{"formula": "breaking of the silicon-silicon bond in Si(SiH₃)(OH)₂-SiH₃ (a molecular model of silicon) by the HF₂⁻ ion in water", "case": "microsolvated by 2 extra waters, 1 mol/L etchant, associative route", "xc": "LC-ωPBE-D3(BJ)/SMD//B3LYP-D4", "remark": "this method missed its lab check; in ωB97M-V/SMD it lies below a neighboring minimum, so is no barrier from that side", "Gibbs energy of the third transition state relative to the separated reactants (3 H transfers, 25 °C) [kJ/mol]": 50.6}
{"formula": "gas-phase dissociation CoCp(C2Me2)(CO)⁺ → CoCp(C2Me2)⁺ + CO", "case": "C2Me2: 2-butyne", "xc": "ωB97M-V//ωB97X-D3(BJ)", "remark": "not checked against measurements; the double hybrid and the other functionals disagree", "dissociation energy at 0 K [eV]": 0.88}